bare CoSi2(111), ending in a Si-Co-Si trilayer, O atom (bonded to H, and to Si and Co of the surface) of intact adsorbed OH, coverage 0.91 per nm² | RPBE ΔSCF on r2SCAN+rVV10 geometries (remark: its lab check passed, but had no case like this) | Fermi-referenced O 1s XPS binding energy calibrated to a single measured peak: 531.95 eV
gas-phase dissociative ionization e⁻ + (CH2SiCl2)2 → C2H3Cl4Si2 (SMILES Cl[Si]1(Cl)[CH][Si](Cl)(Cl)C1) + H⁺ + 2 e⁻, parent molecule: 1,1,3,3-tetrachloro-1,3-disilacyclobutane | r2SCAN-D4//ωB97X-D3(BJ) (remark: not checked against measurements) | thermochemical threshold Eth(0 K): 17.65 eV
ZrO2 in the tetragonal P42/nmc structure with Al replacing 18.8% of the cations, charge-balanced by vacancies on 4.69% of the O sites, 0 GPa, Zr26Al6O61 quasirandom supercell, single configuration | DFT (LDA) (remark: not checked against measurements; the tetragonal cell is distorted, and is tetragonal only on average) | average ion-clamped dielectric constant ε∞: 5.05
the gas-phase dissociative ionization e⁻ + GeCl3(acac) → GeCl2(acac) + Cl⁺ + 2 e⁻, acac: acetylacetonato | B2GP-PLYP-D3(BJ)//ωB97X-D3(BJ) (remark: not checked against measurements) | thermochemical threshold Eth(0 K): 16.32 eV